a mean-field microkinetic model on optB88-vdW//rev-vdW-DF2 (worse than guessing on published processes) gives [CuCl]3 + HI + H2 thermal ALD of Cu on an Cu(111) substrate, reactants dosed in the order listed (doses: 10 Pa for 2 s then 100 Pa for 10 s then 100 Pa for 10 s, with 5 s purges) (remark: this model missed its lab check; growth may be false or begin too cold, as the functionals may put it too far downhill; self-limited growth) a net Cu growth per cycle at 100 °C of 3.3 atoms/nm², a net Cu growth per cycle at 200 °C of 7.3 atoms/nm², a net Cu growth per cycle at 300 °C of 7.4 atoms/nm² and a net Cu growth per cycle at 400 °C of 7.3 atoms/nm².